Calculated properties

| crystal | case | functional | remark | I_IR per cell (E ⊥ surface) [km/mol] |
|---|---|---|---|---|
| α-cristobalite SiO2(101) with 4.9 single silanols per nm² | band of the O-H stretch of OH bonded to Si (one mode per cell) at the reacting site after the step O-HfCl3* + MeNH2 → O-HfCl2(NHMe)* + HCl (earlier: HfCl4 binds at O-H and loses Cl as HCl), 1.6 nm² cell | rev-vdW-DF2 | not checked against measurements; the product may have lower forms | 5.5 |
| clean Si(001)-2×1 | band of the wag of GeH2 bonded to Ge (mixed with the rock of GeH2 bonded to Ge; the lower in wavenumber of 2 such; one mode per cell) at the reacting site after the step Ge2H6(g) → Ge2H5* + H* (at the two atoms of one dimer (bare Ge and bare Ge)), 2.4 nm² cell | r2SCAN+rVV10 | not checked against measurements; the product may have lower forms | 15 |
| β-Si3N4(0001) with 6.0 OH and 6.0 NH per nm² | band of the Si-O stretch of OH bonded to Si (2 modes per cell) at the reacting site before the step O-H* + SiMe3(NMe2) → O-SiMe3* + HNMe2, 1.5 nm² cell | DFT-PBEsol | not checked against measurements | 68 |
| hydroxylated α-Al2O3(0001) with a bridging OH density of 15.3 nm⁻² | band of the skeletal bend at CH bonded to two C and Ru (2 modes per cell) at the reacting site after the step Ru(chd)(CO)3 → Ru(chd)(CO)2* + CO (chd = 1,3-cyclohexadiene), cell area 1.4 nm² | DFT-PBEsol | not checked against measurements; the product may have lower forms | 26 |
| amorphous InGaZnO4 with a surface OH density of 6.9 nm⁻² | band of the Ti-Cl stretch of Cl bonded to Ti (mixed with the Ti-Cl stretch of Cl bonded to Ga and Ti; Zn-O stretch of OH bonded to two Zn; the lower in wavenumber of 2 such; one mode per cell) at the reacting site after the step O-H* + TiCl4 → O-TiCl3* + HCl, cell area 1.2 nm² | DFT-PBEsol | not checked against measurements; one small patch, and a learned potential made the glass; the product may have lower forms; less sure, as it couples to atoms that were held | 16 |